Computed values

[r2SCAN meta-GGA] SrYPb6 (space group Fm-3m) (remark: doubtful): mixing energy relative to YPb3 and SrPb3 in the Pm-3m structure = 1.587 meV/atom